Compound  Symmetry  Case  Method  Remark  Result
α-Al2O3  R-3c  C substitutional on Al neighboring the Al vacancy (CAl–VAl), charge +1, spin 3/2, about C1 symmetry, nucleus: O with 3 Al at 1.87 to 1.94 Å, 5.13 Å from the atom with the most spin, mean of 2 alike  r2SCAN on HSE06 geometries  a state with opposed spins is lower; the ground state is unsure; in a test radical the isotropic part was over 25% off the all-electron value  isotropic ¹⁷O hyperfine coupling a -29.1 MHz; axial ¹⁷O hyperfine coupling b (A∥ = a + 2b) -35.9 MHz
α-quartz SiO2  P3221  C on Si's site next to interstitial Cu, charge +2, spin 1/2, about C1 symmetry, nucleus: O with 2 Si at 1.65 to 1.68 Å and 1 Cu at 2.14 Å, 2.14 Å from the atom with the most spin  DD-PBE0 on HSE06 geometries  -  isotropic ¹⁷O hyperfine coupling a -36.2 MHz; axial ¹⁷O hyperfine coupling b (A∥ = a + 2b) -8.88 MHz; quadrupole coupling eQVzz/h of ¹⁷O 4.39 MHz; net spin on the atom (in its Voronoi cell) 0.043 electrons
monoclinic HfO2  P21/c  As on O's site, charge 0, spin 1/2, on the O site with 3 Hf at a mean 2.08 Å, about C1 symmetry, nucleus: O with 4 Hf at 2.13 to 2.33 Å, 2.98 Å from the atom with the most spin  DD-PBE0 on HSE06 geometries  this charge is never the stable one  isotropic ¹⁷O hyperfine coupling a -15.7 MHz; axial ¹⁷O hyperfine coupling b (A∥ = a + 2b) -3.46 MHz; quadrupole coupling eQVzz/h of ¹⁷O -1.06 MHz; net spin on the atom (in its Voronoi cell) 0.028 electrons
wurtzite ZnO  -  F substitutional on O neighboring the Zn vacancy (FO–VZn), charge 0, spin 1/2, about C1 symmetry, nucleus: O with 4 Zn at 1.96 to 1.99 Å, 3.02 Å from the atom with the most spin  PBEsol on HSE06 geometries  -  isotropic ¹⁷O hyperfine coupling a -0.52 MHz; axial ¹⁷O hyperfine coupling b (A∥ = a + 2b) -6.04 MHz; quadrupole coupling eQVzz/h of ¹⁷O -0.61 MHz; net spin on the atom (in its Voronoi cell) 0.035 electrons
beta-Ga2O3  -  As substitutional on O (AsO), charge 0, spin 1/2, on the O site with 3 Ga at a mean 1.91 Å, about Cs symmetry, nucleus: O with 3 Ga at 1.84 to 1.96 Å, 3.2 Å from the atom with the most spin, mean of 2 alike  r2SCAN on HSE06 geometries  this charge is never the stable one; in a test radical the isotropic part was over 25% off the all-electron value  isotropic ¹⁷O hyperfine coupling a -22.4 MHz; axial ¹⁷O hyperfine coupling b (A∥ = a + 2b) -4.53 MHz
sinoite (Si2N2O)  -  N on the O site (NO), charge +1, spin 1, about Cs symmetry, nucleus: O with 2 Si at 1.62 to 1.63 Å, 5.18 Å from the atom with the most spin, mean of 2 alike  HSE06  HSE06, which gave the structure, may spread the hole too far  isotropic ¹⁷O hyperfine coupling a -1.49 MHz; axial ¹⁷O hyperfine coupling b (A∥ = a + 2b) -0.35 MHz; quadrupole coupling eQVzz/h of ¹⁷O -5.30 MHz; field-gradient asymmetry η 0.07; net spin on the atom (in its Voronoi cell) 0.004 electrons; net p spin on the atom (in its PAW sphere) 0.003 electrons
ZnGaInO4  P2/m  W substitutional on In neighboring the In vacancy (WIn–VIn), Ga and Zn ordered in rows, charge +2, spin 1, on the In site with 6 O at a mean 2.19 Å and the In site with 6 O at a mean 2.19 Å, about C2 symmetry, nucleus: O with 1 Zn at 2.04 Å and 2 In at 2.20 to 2.22 Å, with the most spin, mean of 2 alike  r2SCAN on HSE06 geometries  in a test radical the isotropic part was over 25% off the all-electron value  isotropic ¹⁷O hyperfine coupling a -42.6 MHz; axial ¹⁷O hyperfine coupling b (A∥ = a + 2b) -53.8 MHz